{"formula": "amorphous SiO2 with a methylated surface, used as a model of SiOCH, having 2.8 Si-CH3 and 1.4 OH per square nanometer", "case": "reaction Mo(C6H6)2 → Mo(C6H6)* + C6H6, 1.45 nm² cell", "xc": "rev-vdW-DF2//r²SCAN+rVV10", "remark": "r2SCAN+rVV10 missed its lab check on barriers; a lower path may exist; a structure isn't fully relaxed; from a constrained structure, not a true saddle; one patch of a glass that a learned potential made; the slab may have a lower form", "transition-state energy (relative to the separated reactants) [eV]": 0.79}
{"formula": "bare Ru(0001)", "case": "reaction [C5HF6O2]* + HfCl4 → Cl* + [C5HF6O2]HfCl3* at a full inhibitor layer of hexafluoroacetylacetone (enol) (bound by Hhfac → C5HO2F6* + ½ H2; 2.5 per nm²), 1.57 nm² cell", "xc": "rev-vdW-DF2//r²SCAN+rVV10", "remark": "not checked against measurements; from a constrained structure, not a true saddle; the top may be a constrained point on the way into the layer", "transition-state energy (relative to the separated reactants) [eV]": 0.57}
{"formula": "SiOCN glass (H atomic fraction 11%, model stoichiometry Si40O40N18C10H14)", "case": "reaction Si-O + NH3 → Si-NH2 + H-O of one molecule with one Si-O bond, at one 1.63 Å bond picked as typical, with the attacked Si bonded to 1 O, 2 N and 1 C, and the leaving O to 2 Si at an angle of 114° to the bond", "xc": "rev-vdW-DF2 on r²SCAN+rVV10 geometries", "remark": "barely checked against measurements; the glass is a bond-switching model; probably about 0.2 eV too low, to judge by coupled cluster on molecules", "transition-state energy (relative to the free gas and the empty glass) [eV]": 2.06, "activation barrier (from the molecule's lowest state beside the bond) [eV]": 2.77}
{"formula": "AlN(0001) with 3/4 ML NH2 and 1/4 ML NH3 on the top-layer Al atoms", "case": "reaction Ru(PhEt)(Et-chd) → Ru(PhEt)* + Et-chd (Ru(PhEt)(Et-chd) = (1-ethyl-1,4-cyclohexadiene)(ethylbenzene)ruthenium), 1.00 nm² cell", "xc": "optB88-vdW//r²SCAN+rVV10", "remark": "r2SCAN+rVV10 missed its lab check on barriers; a lower path may exist; from a constrained structure, not a true saddle; the polar slab has an unscreened field", "transition-state energy (relative to the separated reactants) [eV]": 0.95}
{"formula": "Co (0001), bare", "case": "reaction Ru(tmm)(CO)3 → C7H5O3Ru* + H* (by C-H scission; Ru(tmm)(CO)3 = tricarbonyl(trimethylenemethane)ruthenium), 0.84 nm² cell", "xc": "optB88-vdW//r²SCAN+rVV10", "remark": "r2SCAN+rVV10 missed its lab check on barriers", "transition-state energy (relative to the separated reactants) [eV]": -1.97}
{"formula": "W (110), bare", "case": "reaction MoF6 → MoF5* + F* at a full inhibitor layer of aniline (bound by aniline → C6H6N* + ½ H2; 2.0 per nm²), 1.48 nm² cell", "xc": "optB88-vdW//r²SCAN+rVV10", "remark": "not checked against measurements; an unconfirmed saddle", "transition-state energy (relative to the separated reactants) [eV]": -3.54, "activation barrier (from the adsorbed state) [eV]": 0.31, "shift of the transition-state energy by the inhibitor (inhibited less uninhibited surface, each at its best site) [eV]": -0.83}
{"formula": "Mo (110), bare", "case": "reaction Hf(NMe2)4 → Hf(NMe2)3* + NMe2* (Hf(NMe2)4 = tetrakis(dimethylamido)hafnium) at a full inhibitor layer of pyridine (bound by pyridine → C5H4N* + ½ H2; 4.6 per nm²), less one molecule per cell,, 1.54 nm² cell", "xc": "optB88-vdW//r²SCAN+rVV10", "remark": "not checked against measurements", "transition-state energy (relative to the separated reactants) [eV]": 1.23, "activation barrier (from the adsorbed state) [eV]": 2.03, "shift of the transition-state energy by the inhibitor (inhibited less uninhibited surface, each at its best site) [eV]": 3.99, "reaction energy (from the separated reactants to the adsorbed products) [eV]": -0.26}
{"formula": "hydroxylated m-ZrO2(-111) surface (4.5 bridging OH/nm²)", "case": "reaction [C5H13O2Si]* + HfCl4 → Cl* + [C5H13O2Si]HfCl3* at a full inhibitor layer of trimethoxy(propyl)silane (bound by Si(nPr)(OMe)3 + H* → SiC5H13O2* + CH4O; 2.3 per nm²), less one molecule per cell,, 1.33 nm² cell", "xc": "HSE06-D3(BJ)//r²SCAN+rVV10", "remark": "not checked against measurements", "transition-state energy (relative to the separated reactants) [eV]": -0.12, "activation barrier (from the adsorbed state) [eV]": 3.43}
{"formula": "amorphous carbon-doped silicon oxide (SiCOH) with a methyl/Si molar ratio of two thirds (represented by Si27C18O45H54)", "case": "reaction Si-CH3 + HCl → Si-Cl + CH4 of one molecule with one Si-CH3 bond, mean over 3 typical bonds", "xc": "r²SCAN+rVV10", "remark": "barely checked against measurements; the glass is a bond-switching model; probably about 0.2 eV too low, to judge by coupled cluster on molecules", "transition-state energy (relative to the free gas and the empty glass) [eV]": 1.62, "activation barrier (from the molecule's lowest state beside the bond) [eV]": 1.84}
{"formula": "bare C54-TiSi2(001)", "case": "reaction Ru(tmm)(CO)3 → Ru(tmm)(CO)2* + CO* (Ru(tmm)(CO)3 = tricarbonyl(trimethylenemethane)ruthenium) at a full inhibitor layer of butanethiol (bound by BuSH → C4H9S* + H*; 5.1 per nm²), 1.57 nm² cell", "xc": "r²SCAN+rVV10", "remark": "not checked against measurements; a surface atom is drawn up, over an unknown barrier; from a constrained structure, not a true saddle; other bonds change too; the slab has a lower form", "transition-state energy (relative to the separated reactants) [eV]": 3.50, "activation barrier (from the adsorbed state) [eV]": 3.93, "shift of the transition-state energy by the inhibitor (inhibited less uninhibited surface, each at its best site) [eV]": 5.89}
{"formula": "Cu (111), bare", "case": "reaction Hf(NEtMe)4 → C12H31HfN4* + H* (by C-H scission; Hf(NEtMe)4 = tetrakis(ethylmethylamido)hafnium) at a full inhibitor layer of acetic acid (bound by AcOH → C2H3O2* + ½ H2; 6.7 per nm²), 1.48 nm² cell", "xc": "rev-vdW-DF2//r²SCAN+rVV10", "remark": "not checked against measurements; the inhibitors move aside, over an unknown barrier", "transition-state energy (relative to the separated reactants) [eV]": 2.18, "activation barrier (from the adsorbed state) [eV]": 2.68, "shift of the transition-state energy by the inhibitor (inhibited less uninhibited surface, each at its best site) [eV]": 2.94}
{"formula": "TiN (100), bare", "case": "reaction HfCl4 → HfCl3* + Cl* at a full inhibitor layer of acetylacetone (enol) (bound by Hacac → C5H7O2* + ½ H2; 3.4 per nm²), less one molecule per cell,, 1.78 nm² cell", "xc": "rev-vdW-DF2//r²SCAN+rVV10", "remark": "not checked against measurements; the top may be a constrained point on the way into the layer", "transition-state energy (relative to the separated reactants) [eV]": -0.64, "shift of the transition-state energy by the inhibitor (inhibited less uninhibited surface, each at its best site) [eV]": 1.03}